## third intermediate in the aqueous cleavage of the Ge-N bond of GeF3-NHGe(OH)3 (a cluster model of the oxidised surface of a nitride of Ge) by H2O2 (keeping its O-O bond), 3 further explicit waters, etchant at 1 mol/L, associative path; at this point: adduct
ωB97M-V/SMD//B3LYP-D4 results
WBI(Ge–N_leaving): 0.60
IAO charge on the central Ge atom: 1.86 e
IAO partial charge of the leaving nitrogen atom: -0.89 e
Wiberg bond index of the newly formed Ge–O bond: 0.76